HSE06 gives the (10-10) surface of FeCo3 (space group P-3m1) (4.2 Å film) a density of states within about 0.2 eV of the Fermi energy of 0.297 states/eV per atom, a spin polarisation in the vicinity of the Fermi level of -22.18 % and a largest on-site spin moment of 3.281 μ_B.

r2SCAN gives intermetallic Ti₂Pt₃Zn₂(0001) (space group No. 166) (19.9 Å slab) a theoretical band gap Eg of 0.00 eV.

HSE06 gives Hᵢ× in titanium chromium nitride Ti₃CrN₄ (space group No. 47) (supercell of 32 atoms) a largest on-site spin moment of 2.381 μ_B.

HSE06 gives the (001) surface of cesium zinc bromide CsZnBr₃ (space group No. 12) (5.8 Å slab) an ionization potential (IP) of 7.34 eV.

MACE-MPA-0 (machine-learned potential) predicts that the zirconium iron osmium boride ZrFeOs₂B₂ (space group No. 65) has a Hill-averaged shear modulus GH of 115.6 GPa, a Hill-averaged Young's modulus of 297.0 GPa, a highest Γ-point phonon frequency of the simulation cell of 695.2 cm-1, a Poisson's ratio (Hill) of 0.285, a longitudinal wave speed cL in a polycrystal of 5.551 km s⁻¹ and a vt (polycrystal) of 3.044 km s⁻¹.

MACE-MPA-0 (machine-learned potential) predicts that Ga_Pt× in platinum gallium oxide Pt₃GaO₈ (space group No. 166) (pure-element reservoirs, 24-atom supercell) (remark: doubtful: it includes the strain energy of another functional's geometry) has an energy of formation of -2.41 eV.

r2SCAN predicts that vanadium at the Mo position in wolframite-type magnesium molybdate (1 out of 4) has a net μ_spin per cell of 1.001 μ_B and a largest on-site spin moment of 0.250 μ_B.

PBEsol gives Si_In in damiaoite (In₂Pt) (1 out of 16) a substitution energy E_sub of 0.27 eV.

DD-r²SCANH predicts that v_P× in Ba₂Ca₂PBiO (space group No. 107) (supercell of 35 atoms) has a theoretical largest energy gap near the Fermi level of 0.284 eV and a largest on-site spin moment of 0.015 μ_B.

PBEsol predicts that the (110) surface of HfNbIn (space group I4mm) (22.6 Å film) has a γ_surf of 1.83 J m-2.

HSE06 predicts that potassium pentaselenide(110) (space group No. 12) (12.3 Å slab) has a mean nearest-neighbour (NN) spacing of 2.620 Å, an extent of the slab's atomic coordinates along the surface normal of 10.32 Å and a separation of the closest pair of atoms of 2.347 Å.

HSE06 predicts that a neutral Br interstitial in CsSnFBr2 (space group P-1) (30-atom cell) has a theoretical largest energy gap near the Fermi level of 2.213 eV, a theoretical energy separation between the highest filled and lowest empty states of 1.055 eV, a net μ_spin per cell of 1 μ_B and a largest on-site spin moment of 0.145 μ_B.